ZnV₂O₄ (I4₁/a); r²SCAN+U shifted to the HSE06 gap; refractive index extrapolated to infinite wavelength 2.16; optical dielectric constant 4.67; n(589 nm) 2.28; long-wavelength Δn 0.100; Δn at 589 nm 0.154; Abbe number 9.1
YNb2Ir2 (I4/mmm); DFT (r2SCAN); principal component of the electric field gradient at the yttrium site 1.58 ×10²¹ V/m²; Y quadrupolar asymmetry parameter ηQ 0.00; principal component of the electric field gradient at the niobium site 6.23 ×10²¹ V/m²; Nb quadrupolar asymmetry parameter ηQ 0.00; magnitude of CQ(Nb) 48.2 MHz; maximum niobium nuclear quadrupole resonance (NQR) frequency 8.03 MHz